Computed values

| Compound | Functional | Remark | one-step activation enthalpy at 298 K relative to the separated reactants [kJ mol⁻¹] |
|---|---|---|---|
| gas-phase reaction B(OtBu)3 + NH3 → B(NH2)(OtBu)2 + tBuOH | CCSD(T)//PBE0-D3(BJ) | not checked against measurements; the barrier from the reactants' complex may be much higher | 116.3 |